## CaNiGe₂ (space group Cmcm)
r2SCAN meta-GGA results
electron phonon coupling lambda: 0.43
three lowest branches share of lambda: 35 %
superconducting temperature: 0.44 K
superconducting temperature anisotropic: 0.64 K
superconducting temperature by McMillan's formula: 0.52 K
superconducting temperature by Allen and Dynes formula: 0.52 K

## orthorhombic Y₂TiO₅, holes
r2SCAN+SOC results
Seebeck coefficient at 600 K (doping 1e+18 per cm³): 749 μV/K
Seebeck coefficient at 600 K (doping 1e+19 per cm³): 550 μV/K
Seebeck coefficient at 600 K (doping 1e+20 per cm³): 352 μV/K
Seebeck coefficient at 600 K (doping 1e+21 per cm³): 151 μV/K

## LiSrC3O3N3 (space group C2/c), at 300 K
r2SCAN meta-GGA results
cubic forces at classical thermal displacements percent of harmonic: 11
four phonon percent of heat carrying phonons scattering: 12
tunnelling percent of conductivity: 18

## BaMgS₂ (space group Pmmn), holes
HSE06+SOC results
Seebeck coefficient at 600 K (doping 1e+18 per cm³): 681 μV/K
Seebeck coefficient at 600 K (doping 1e+19 per cm³): 485 μV/K
Seebeck coefficient at 600 K (doping 1e+20 per cm³): 307 μV/K
Seebeck coefficient at 600 K (doping 1e+21 per cm³): 170 μV/K

## suolunite (Ca2Si2O5(OH)2·H2O) (space group Fdd2)
r2SCAN meta-GGA results
highest polar longitudinal frequency: 3276 cm-1

## ordered Cd₀.₅Zn₀.₅GeAs₂ (space group I4̄)
r2SCAN meta-GGA results
vibrational free energy (50 K): 30 meV/atom
vibrational free energy (100 K): 26 meV/atom
vibrational free energy (200 K): 5 meV/atom
vibrational free energy (298 K): -26 meV/atom
vibrational free energy (600 K): -165 meV/atom
vibrational free energy (1000 K): -408 meV/atom

## Ca₂Ta₂O₇ (space group Cmc2₁)
r2SCAN meta-GGA results
static permittivity: 66.9
measured: Ca2Ta2O7 (monoclinic weberite polytype): static permittivity 22.6 (ceramic, microwave frequency, corrected for porosity)

## Sr₃HfTi₂O₉ (space group P3̄m1)
r2SCAN meta-GGA results
strongest infrared line: 62 cm-1
strongest infrared line's intensity: 7123 km/mol
total infrared intensity: 26073 km/mol
highest polar longitudinal frequency: 823 cm-1